When the (111) surface of Ta2O5 (space group Pm-3m) is calculated with r2SCAN, the valence band maximum below the vacuum level is 8.11 eV.